First-principles data

Calculations on ordered Sn0.5Si0.5O2 (Cmmm, no. 65) (+0.75% isotropic strain within the (010) plane) with rigid-ion Morse (force field) yield an atomic volume of 10.2 Å^3/atom.
With PBE+U, we obtain for ReVLi4O6 (C2/c, no. 15) an atomic volume of 9.3 Å^3/atom.